First-principles data

Compound; Space group; Case; Theory; Remark; Result
Au3PdIn2; P3m1; -; optB88-vdW; -; density of electronic states g(E) within roughly 0.2 eV on either side of the Fermi level 0.302 states/eV per atom
Ti₄W₅; #164; under biaxial strain of -2% in the (101̄0) plane; PBEsol; -; "density of electronic states g(E) within roughly 0.2 eV on either side of the Fermi level 1.254 states/eV per atom; E_strain 11.10 meV/atom; average in-plane stress (σ_xx + σ_yy)/2 (tensile > 0) -6.158 GPa"
AuSi; #194; -; WC; -; "density of electronic states g(E) within roughly 0.2 eV on either side of the Fermi level 0.387 states/eV per atom; avg. Fermi velocity v_F 8.631 10⁵ m/s"
cubic perovskite SrNbO₃; #221; under biaxial strain of +0.8% in the (111) plane; TM; -; "density of electronic states g(E) within roughly 0.2 eV on either side of the Fermi level 0.250 states/eV per atom; E_strain 1.215 meV/atom; average in-plane stress (σ_xx + σ_yy)/2 (tensile > 0) 2.017 GPa"
VTi₂Si₂C₅; #156; -; AM05; -; "density of electronic states g(E) within roughly 0.2 eV on either side of the Fermi level 0.529 states/eV per atom; largest atomic spin magnetic moment 0.010 Bohr magnetons"
Ti₅MoRh₄; #123; -; r²SCAN+SOC; -; density of electronic states g(E) within roughly 0.2 eV on either side of the Fermi level 0.832 states/eV per atom
BaPt₂BiSb; #11; keeping the BaAu₂BiSb lattice; r2SCAN; doubtful; density of electronic states g(E) within roughly 0.2 eV on either side of the Fermi level 0.551 states/eV per atom
WNb₂Ge₂Si₄; #12; -; r2SCAN; -; density of electronic states g(E) within roughly 0.2 eV on either side of the Fermi level 0.255 states/eV per atom
GeSn₃; #59; -; TASK; -; density of electronic states g(E) within roughly 0.2 eV on either side of the Fermi level 0.018 states/eV per atom
V₂AuAl; #139; keeping the Ta₂AuAl lattice; LDA; -; "density of electronic states g(E) within roughly 0.2 eV on either side of the Fermi level 0.965 states/eV per atom; avg. Fermi velocity v_F 2.697 10⁵ m/s"
HfVS3Te; P3m1; -3% biaxial strain in the (0001) plane; PBEsol; -; "density of electronic states g(E) within roughly 0.2 eV on either side of the Fermi level 0.519 states/eV per atom; spin polarization near the Fermi level 43.14 %; largest atomic spin magnetic moment 1.024 Bohr magnetons"
Mg₂CdS₂Te; #156; -; PBEsol; -; density of electronic states g(E) within roughly 0.2 eV on either side of the Fermi level 0.114 states/eV per atom